Computed values

According to TASK, an O vacancy near the interface of amorphous ZrO2 on amorphous Al2O3 (4.1 Å into the amorphous ZrO2 from interface 2, at a site bonded to 3 Zr) (remark: one site in one model; shallow levels aren't counted; a lower structure may be missing) has an equilibrium trap charge state with EF at Ev of a-ZrO₂ of 2 e and a stable charge state with the Fermi level at the conduction band minimum of a-ZrO₂ of 0.00 e.